Computed values

In1 Sb1 Se1 Te2 (Imm2, No. 44), (001) plane strained biaxially by +2.4%
functional: PBEsol
volume per atom: 29.2 Å^3/atom